DFT results

the gas-phase reaction Zr(NMe2)3(OAc) → Zr(NMe2)3 + OAc | PBE0-D3(BJ) | d_min(Zr-O) to the leaving ligand in the reactant: 2.256 Å | longest Zr-O bond length to the leaving ligand in the reactant: 2.303 Å | total Wiberg-Mayer bond order to the dissociating ligand: 0.68 | total Bader charge of the departing ligand in the reactant complex: -0.77 e | electronic dissociation energy with fragments kept at their geometries in the reactant: 571 kJ/mol